First-principles data

r2SCAN meta-GGA run on low-density non-crystalline InGaZnO4 (mass density 5.53 g/cm³), In atom (bonded to 4 O at 2.04 to 2.11 Å), defect-free, quenched sample 6 (remark: such values missed their lab check, which had only other elements; a learned potential made the glass) finished: ¹¹⁵In C_Q = -187 MHz, asymmetry η_Q of the quadrupole coupling tensor = 0.19